ScTaO4 (I41md), W substituting for Ta, 1 in 6 by DFT (PBE) -> net spin magnetic moment per cell 1 μB, largest local spin magnetic moment μ_spin 0.334 μB
monoclinic Bi2Ti4O11 (bismuth tetratitanate) (C2/m), Pb at the Bi position (PbBi), site fraction 1/4 by DFT (PBE) (remark: doubtful) -> net spin magnetic moment per cell 0.333 μB, largest local spin magnetic moment μ_spin 0.043 μB
monoclinic ordered GaSe0.75S0.25 (Pm), As at the Se position (AsSe) (site 3 of 3), site fraction 1/12 by HSE06 hybrid DFT (remark: doubtful) -> net spin magnetic moment per cell 0.000 μB, largest local spin magnetic moment μ_spin 0.000 μB
rhombohedral ordered AlP0.4As0.6 (R3m), Pb at the Al position (PbAl) (site 3 of 5), site fraction 1/15 by DFT (PBEsol) (remark: doubtful: it relaxed to a cell whose proportions differ from the given one's by over 8%) -> net spin magnetic moment per cell 0.214 μB, largest local spin magnetic moment μ_spin 0.027 μB
orthorhombic ordered Mg0.5Zn0.5O (Cmmm), neutral Zn-site vacancy (VZn), calculated in a cell of 32 atoms by DFT (PBE) -> net spin magnetic moment per cell 2 μB, largest local spin magnetic moment μ_spin 0.384 μB
2H-MoS2 (P63/mmc), neutral Mo-on-S antisite, 24-atom cell by rev-vdW-DF2 -> net spin magnetic moment per cell 2 μB, largest local spin magnetic moment μ_spin 1.643 μB
trigonal As5 Ga4 In2 Sb1 (P3m1), Si at the As position (SiAs) (site 3 of 5), 6.67% Si doping by DFT (PBEsol) (remark: doubtful: the moment doesn't fit the electron count, so bands are partly filled on this k-mesh) -> net spin magnetic moment per cell 0.631 μB, largest local spin magnetic moment μ_spin 0.045 μB
trigonal MnSe (manganese monoselenide) (P-3m1), neutral interstitial O atom (O_i), calculated in a cell of 36 atoms by LAK -> net spin magnetic moment per cell 0.001 μB, largest local spin magnetic moment μ_spin 4.276 μB
tetragonal Cl8 Li2 Mn1 Na4 (I4/mmm), S at the Cl position (SCl) (next to 2 Li and 4 Na), site fraction 1/16 by DFT (PBE) (remark: doubtful: the moment doesn't fit the electron count, so bands are partly filled on this k-mesh) -> net spin magnetic moment per cell 9.843 μB, largest local spin magnetic moment μ_spin 4.122 μB
orthorhombic Hf1 O9 Sr3 Ti2 (Cmmm), Ga at the Ti position (GaTi), site fraction 1/4 by r2SCAN meta-GGA -> net spin magnetic moment per cell 0.986 μB, largest local spin magnetic moment μ_spin 0.079 μB
rhombohedral ordered MgGe0.5Si0.5O3 (R3), neutral Mg-on-Ge antisite (MgGe), calculated in a cell of 40 atoms by DFT (PBE) -> net spin magnetic moment per cell 2 μB, largest local spin magnetic moment μ_spin 0.155 μB
trigonal C2 Na2 Pd1 (P-3m1), Rh at the Pd position (RhPd), site fraction 1/6 by DFT (PBEsol) -> net spin magnetic moment per cell 1 μB, largest local spin magnetic moment μ_spin 0.420 μB
monoclinic Cd1 Mn1 Te2 (Cm), neutral Te-site vacancy (VTe) (next to 1 Cd and 3 Mn), calculated in a cell of 32 atoms by DFT-LDA -> net spin magnetic moment per cell 0.000 μB, largest local spin magnetic moment μ_spin 4.559 μB
cubic ordered Ga0.25Al0.75N (P-43m), neutral Ga-site vacancy (VGa), calculated in a cell of 32 atoms by DFT (PBE) -> net spin magnetic moment per cell 3 μB, largest local spin magnetic moment μ_spin 0.627 μB
Ca6MnN5 (P63/mcm), neutral Ca interstitial, 24-atom cell by DFT (PBE) -> net spin magnetic moment per cell 6 μB, largest local spin magnetic moment μ_spin 2.167 μB
orthorhombic Ta2O5 (tantalum(V) oxide) (Cmmm), neutral Ta-site vacancy (VTa), calculated in a cell of 28 atoms by RPBE (remark: doubtful: the moment doesn't fit the electron count, so bands are partly filled on this k-mesh) -> net spin magnetic moment per cell 1.741 μB, largest local spin magnetic moment μ_spin 0.973 μB